Calculated properties

## K2Pt3Se4 (space group Fmmm)
r2SCAN+rVV10 results
volume per atom: 25.3 Å^3/atom